{"compound": "AgPdO2", "space_group": "Pmna", "method": "DFT-HSE06", "maximum absolute local magnetic moment on Ag (atomic-sphere integration) [Bohr magnetons]": 0.44}
{"compound": "MgNb4VO12", "space_group": "P1", "method": "DFT-HSE06", "maximum absolute local magnetic moment on V (atomic-sphere integration) [Bohr magnetons]": 2.00}
{"compound": "Nb3MgO8", "space_group": "Cm", "method": "DFT-HSE06", "maximum absolute local magnetic moment on Nb (atomic-sphere integration) [Bohr magnetons]": 0.29}
{"compound": "rutile CrO2", "space_group": "P42/mnm", "method": "DFT-HSE06", "maximum absolute local magnetic moment on Cr (atomic-sphere integration) [Bohr magnetons]": 1.87, "maximum absolute local magnetic moment on O (atomic-sphere integration) [Bohr magnetons]": 0.13}
{"compound": "FePbAgF6", "space_group": "P42nm", "method": "DFT-HSE06", "maximum absolute local magnetic moment on Fe (atomic-sphere integration) [Bohr magnetons]": 4.12}
{"compound": "NbHgI6", "space_group": "C2/m", "method": "DFT-HSE06", "maximum absolute local magnetic moment on Nb (atomic-sphere integration) [Bohr magnetons]": 0.71}
{"compound": "Ir2Bi4O11", "space_group": "P-1", "method": "DFT-HSE06", "maximum absolute local magnetic moment on Ir (atomic-sphere integration) [Bohr magnetons]": 0.69, "maximum absolute local magnetic moment on O (atomic-sphere integration) [Bohr magnetons]": 0.13}
{"compound": "VK2RbF5", "space_group": "Immm", "method": "DFT-HSE06", "maximum absolute local magnetic moment on V (atomic-sphere integration) [Bohr magnetons]": 2.24}
{"compound": "Co2As2O7", "space_group": "Cm", "method": "DFT-HSE06", "maximum absolute local magnetic moment on Co (atomic-sphere integration) [Bohr magnetons]": 2.63}
{"compound": "C12H13CuN3O8", "space_group": "P-1", "method": "DFT-HSE06", "maximum absolute local magnetic moment on Cu (atomic-sphere integration) [Bohr magnetons]": 0.77}
{"compound": "Ni2PbF9", "space_group": "C2", "method": "DFT-HSE06", "maximum absolute local magnetic moment on Ni (atomic-sphere integration) [Bohr magnetons]": 1.68}
{"compound": "FeMnLaO5", "space_group": "Pbam", "method": "DFT-HSE06", "maximum absolute local magnetic moment on Fe (atomic-sphere integration) [Bohr magnetons]": 3.92, "maximum absolute local magnetic moment on Mn (atomic-sphere integration) [Bohr magnetons]": 2.59, "maximum absolute local magnetic moment on O (atomic-sphere integration) [Bohr magnetons]": 0.24}
{"compound": "MnPbH2Cl8", "space_group": "C2/m", "method": "DFT-HSE06", "maximum absolute local magnetic moment on Mn (atomic-sphere integration) [Bohr magnetons]": 3.13}
{"compound": "Ce5C2Br9", "space_group": "Pnma", "method": "DFT-HSE06", "maximum absolute local magnetic moment on Ce (atomic-sphere integration) [Bohr magnetons]": 0.96}
{"compound": "CrBi2TlO6", "space_group": "R3", "method": "DFT-HSE06", "maximum absolute local magnetic moment on Cr (atomic-sphere integration) [Bohr magnetons]": 2.48}
{"compound": "CuRhO3", "space_group": "Cmmm", "method": "DFT-HSE06", "maximum absolute local magnetic moment on Cu (atomic-sphere integration) [Bohr magnetons]": 0.76, "maximum absolute local magnetic moment on Rh (atomic-sphere integration) [Bohr magnetons]": 0.29, "maximum absolute local magnetic moment on O (atomic-sphere integration) [Bohr magnetons]": 0.14}